Simulation summary

formula & symmetry & method & result \\
\hline
vanadium silicide (VSi$_{2}$) & I4/mmm & r2SCAN & lattice constant a 3.119 Å; lattice constant c 7.746 Å \\
Pd3Se & Cmcm & r2SCAN & lattice constant a 7.675 Å; lattice constant b 5.587 Å; lattice constant c 6.216 Å; density 9.923 g/cm³; mean distance to the nearest neighbour 2.438 Å; shortest distance between two atoms 2.413 Å \\